Computed values

When the (Al_Ge–Si_Ge) defect complex in α-quartz germanium(IV) oxide (charge +1, spin 1, about C1 symmetry, nucleus: O with 1 Si at 1.60 Å and 1 Ge at 1.76 Å, 4.94 Å from the atom with the most spin) is calculated with HSE06, the net p spin on the atom (in its PAW sphere) is 0.056 electrons.

We ran HSE06 on F on O's site next to N on O's site in cubic Y2O3 in Ia-3 (charge +1, spin 1/2, about C1 symmetry, nucleus: O with 4 Y at 2.21 to 2.34 Å, 4.64 Å from the atom with the most spin) and found that its net p spin on the atom (in its PAW sphere) is 0.012 electrons.

When the (C_O–Zr_Si) defect complex in alpha-quartz silicon(IV) oxide in P3_221 (charge +1, spin 1/2, about C1 symmetry, nucleus: O with 2 Si at 1.60 to 1.61 Å, 3.12 Å from the atom with the most spin) is calculated with HSE06 (remark: a lower, rearranged state exists), the net p spin on the atom (in its PAW sphere) is 0.004 electrons.

We ran HSE06 on vanadium replacing Zr in m-zirconium(IV) oxide (charge -2, spin 3/2, about C1 symmetry, nucleus: O with 2 Zr at 1.97 to 2.09 Å and 1 V at 2.05 Å, 2.05 Å from the atom with the most spin) and found that its net p spin on the atom (in its PAW sphere) is -0.005 electrons.